DFT results

Within evGW0@PBEsol, cesium fluorosilicate [Fm-3m] (-1% biaxial strain in the (111) plane) is found to have a calculated energy band gap of 11.50 eV.

SiNi$_3$Ge$_2$ [P3m1] was studied in PET-OMat-S (machine-learned potential), where its ΔH$_f$ equals -0.15 eV per atom.

Within PET-OMAD-S (machine-learned potential), Sc$_2$Au$_2$Zn$_3$ [C2/m] (-2.4% biaxial strain in the (100) plane) is found to have a volume of 16.8 Å3/atom.

When unstrained BaS (NaCl type, Fm-3m) is measured, the smallest direct gap is 3.94 eV (single crystal, 2 K, direct gap at X point). barium sulfide [P6$_3$/mmc] (+2.25% shear strain between [0001] and [11-20]) was studied in DFT-HSE06, where its calculated direct band gap equals 3.161 eV, its strain energy E$_s$ equals 1.197 meV atom⁻¹ and its τ equals 0.527 GPa.

Within DFT (LDA), Ru3In2B2 [Cmmm] (remark: doubtful: it includes the strain energy of another functional's geometry) is found to have a ΔH$_f$ of -0.05 eV per atom.

Within DFT-PBEsol, La$_4$PtSe$_3$ [Cmmm] (+1% uniaxial strain along [010]) is found to have a density of states within about 0.2 eV of the Fermi energy of 0.639 states/eV per atom, a strain energy E$_s$ of 0.935 meV atom⁻¹ and a uniaxial tensile stress (negative in compression) of 1.163 GPa.

Within DFT-HSE06, Lu$_3$FeO$_6$ [Cmc2$_1$] is found to have a net spin moment of 0.50 μB per atom.

Tl$_2$LiTiCl$_6$ [P-3m1] was studied in DFT-PBEsol (remark: without LO-TO splitting), where its top zone-centre optical mode equals 388 1/cm.

CuInSb [I4mm] was studied in DFT (LDA), where its density of states within about 0.2 eV of the Fermi energy equals 0.402 states/eV per atom and its average Fermi velocity equals 9.173 10⁵ m/s.

Within DFT (LDA), C$_{11}$H$_{24}$Cl$_6$In$_2$Te$_2$ [P-1] is found to have a hole conductivity effective mass (directional harmonic mean) of 4.615 m0.

AgCuHgSiS$_4$ [I-4] was studied in DFT-PBEsol, where its volume equals 20.2 Å3/atom.

Within DFT-PBEsol, LaCN$_2$F [Cmcm] is found to have a G$_{VRH}$ of 40.85 GPa, a modulus of elasticity (Hill average) of 108.6 GPa, a VRH Poisson's ratio of 0.329, a polycrystalline longitudinal sound velocity of 5.612 km/s and a transverse elastic wave velocity in the polycrystal of 2.832 km/s.

CsMnSb [P4/nmm] was studied in PBEsol+DMFT, where its calculated energy band gap equals 0.50 eV.

Within rev-vdW-DF2, ScGe2SbTe5 [P3m1] (-1% biaxial strain in the (0001) plane) is found to have a strain energy E$_s$ of 1.582 meV atom⁻¹ and a mean in-plane stress (negative in compression) of -0.848 GPa.

Within PET-OMat-S (machine-learned potential), FeAg$_3$ [Pm-3m] (remark: not the ground state) is found to have a lowest ω$_{opt}$(Γ) (< 0 if imaginary) of 99.37 1/cm.

Ti$_{10}$TaNb [C2/m] (+1.2% biaxial strain in the (001) plane) was studied in DFT-HSE06, where its calculated energy band gap equals 0.00 eV.

Within DFT-PBEsol, Y2CoNi4Si3 [P-4m2] (+1% uniaxial strain along [100]) is found to have a volume of 14.4 Å3/atom.

CoNiAg2 [P-6m2] was studied in EAM (force field), where its lowest ω$_{opt}$(Γ) (< 0 if imaginary) equals 33.84 1/cm.

Within DFT-HSE06, TiCuNiGa [F-43m] (remark: doubtful: it includes the strain energy of another functional's geometry) is found to have a ΔH$_f$ of -0.44 eV per atom.

Within WC, Sr$_2$Ni$_6$Sn [C2/m] is found to have a density of states within about 0.2 eV of the Fermi energy of 0.981 states/eV per atom.

Within DFT-HSE06, Li$_2$BaGeSTeSe$_2$ [Cm] is found to have a ΔH$_f$ of -1.24 eV per atom.

PdCo$_3$SiGe$_3$ [Cm] (-2.4% biaxial strain in the (100) plane, other dimensions held) was studied in HISS, where its calculated energy band gap equals 0.00 eV.

Hf4TiAl3 [Fmmm] (+1.5% biaxial strain in the (001) plane) was studied in PBEsol+DMFT, where its long-time d-shell moment in the paramagnet (maximum over sites) equals 0.473 μ_B, its maximum instantaneous local moment of a d shell equals 1.671 μ_B and its quasi-particle mass in units of the bare band mass equals 1.151.

Within DFT-HSE06, PbSi$_4$O$_9$ [C2] is found to have a bulk elastic modulus of 146 GPa.